Simulation summary

PET-OMat-S (machine-learned potential) predicts that ordered Hf0.5Ti0.5In0.5Al0.5 (P4mm, #99) has an E_f of -0.3 eV atom⁻¹.

PBEsol+DMFT predicts that AuNi2La2 (Cmmm, #65) has a largest local d moment surviving at long times in the paramagnet of 0.085 μB, a largest instantaneous d-electron local moment of 1.000 μB and a quasiparticle mass enhancement of 1.179.

r2SCAN gives MgCa2H6 (P-3m1, #164) a V/N of 10 A^3/atom.

LDA (VWN) gives ordered Zr0.5Ti0.5Mn2 (F-43m, #216) a D(E) averaged from about 0.4 eV below to about 0.4 eV above EF of 1.349 states/eV per atom, a near-EF spin polarization of 13.35 % and a highest spin magnetic moment among all atomic sites of 0.518 μB.

PET-MAD-S 1.6 (machine-learned potential) predicts that AuHgCuLa (Amm2, #38) (superlattice with a 1 + 1 repeat) has a G_Hill of 13.95 GPa, a VRH-averaged elastic modulus E of 39.36 GPa, a max. Γ phonon freq. (computed cell) of 143.8 cm^-1, a polycrystalline Poisson's ratio ν (Hill average) of 0.411, a speed of sound (longitudinal, polycrystalline) of 2.878 km/s and an isotropic aggregate VS of 1.121 km/s.

HSE06 predicts that AlV4W (F-43m, #216) has an E_f of 0.0 eV atom⁻¹.

r2SCAN predicts that Ag3Au3Sn2 (Pmm2) (1 + 1 superlattice) has a D(E) averaged from about 0.4 eV below to about 0.4 eV above EF of 0.286 states/eV per atom.

HSE03 gives GaHg3Sr2Ba2 (Pmm2, #25) (superlattice with a 1 + 1 repeat) a computed E_gap of 0.0 eV.

evGW@r2SCAN gives SnGeSe4 (I-4) (1 + 1 superlattice) an onset energy of strong light absorption (abs. coeff. 10/μm) of 3.332 eV, a R at 589 nm of 20.46 %, a n(589 nm) of 2.652, an extinction coefficient at 589 nm of 0.000, a n(193 nm) of 2.325 and an extinction coefficient at 193 nm of 1.962.

PBEsol gives K2AlInSb2 (P2/m) (2 + 2 superlattice) (remark: doubtful: the gap is so narrow that the bands may be inverted) a CBM effective mass of 0.16 m_e.

PBEsol+DMFT predicts that MnFeCo2Ge2 (P21/c) (2 + 2 superlattice) has a computed E_gap of 0.0 eV.

PBEsol gives ZnY3N (Pm-3m, #221) a D(E) averaged from about 0.4 eV below to about 0.4 eV above EF of 0.808 states/eV per atom, a G_Hill of 62.42 GPa, a VRH-averaged elastic modulus E of 151.7 GPa, a C11 of 184.3 GPa, a C12 of 41.02 GPa and a C44 of 56.93 GPa.